DFT results

HfFe3Ge2 in P63/mmc / r2SCAN meta-GGA / mean Bader basin volume (Hf): 14.8 Å³ / mean Bader basin volume (Fe): 12.0 Å³ / mean Bader basin volume (Ge): 17.6 Å³
La3YTi4O14 in R-3m / r2SCAN meta-GGA / electron mass (in the ab plane): 1.3 m_e / electron mass (along c): 1.2 m_e